Computed values

With r²SCAN (our DFT code, on VASP's structure, k points: 4), we obtain for substitutional C on Si site 2 (2 Ge and 2 Si neighbors) in layer 3 of the a-Ti0.62(Si,Ge)0.38/Si0.5Ge0.5 interface (sample 1) a ΔE_seg (bulk reference) of -0.31 eV and an electron SBH shift of 0.065 eV.
With r²SCAN (VASP, relaxed), we obtain for the S-on-Si defect in atomic layer 2 (site 1, next to 4 Si atoms) of the Si/amorphous Ti0.50Si0.50 junction, sample 14 a ΔE_seg (bulk reference) of -1.77 eV, an electron SBH shift of 0.000 eV and a volume change on adding the dopant of -10.4 Å3.
Calculations on an amorphous Ti0.50Si0.50 contact on Si (sample 6) with As in place of the Si atom at site 1 in the film (adjacent to 2 Ti and 4 Si) with HSE06 + SOC yield a ΔE_seg (bulk reference) of -0.57 eV and an electron SBH shift of -0.176 eV.
Calculations on Ga for Si in plane 1 (site 3, with 2 Ti and 3 Si as neighbours) at a contact of amorphous Ti0.50Si0.50 on Si, sample 15 with HSE06 + SOC yield a ΔE_seg (bulk reference) of -1.25 eV and an electron SBH shift of 0.096 eV.
Calculations on As_Si at film site 3 (coordinated by 7 Ti and 2 Si) of the a-Ti0.50(Si,Ge)0.50/Si0.5Ge0.5 contact (sample 2) with HSE06 (VASP, unrelaxed, k points: 2) yield a ΔE_seg (bulk reference) of -0.89 eV and an electron SBH shift of -0.04 eV.
With HSE06 + SOC, we obtain for substitutional P on Si site 1 (2 Ge and 2 Si neighbors) in layer 3 of the a-Ti0.50(Si,Ge)0.50/Si0.5Ge0.5 interface (sample 12) a ΔE_seg (bulk reference) of -0.84 eV and an electron SBH shift of -0.893 eV.